Simulation summary

When nitrogen substituting for oxygen in tetragonal rutile SnO2 (charge +1, spin 1, about Cs symmetry, nucleus: Sn with 6 O at 2.06 to 2.08 Å, 3.6 Å from the atom with the most spin) is calculated with HSE06 (remark: this charge is never the stable one; the isotropic part lacks core polarization), the isotropic ¹¹⁹Sn hyperfine coupling a is 27.4 MHz and the axial ¹¹⁹Sn hyperfine coupling b (A∥ = a + 2b) is -0.73 MHz.